Calculated properties

[PET-OMat-S (machine-learned potential)] Hg3Mg4Se7 [R3]: bulk modulus = 44 GPa
[rVV10] Sn₃H₁₂GaN [No. 160] (remark: without LO-TO splitting): top optical phonon = 1908 cm-1
[SevenNet-0 (machine-learned potential)] PdNiP [No. 189], lattice parameters set to FeNiP values: lowest optical phonon at the zone centre (negative if imaginary) = 96.04 cm⁻¹
[r²SCAN+SOC] Mo2GaC MAX phase [P63/mmc]: energy of formation = -0.2 eV/atom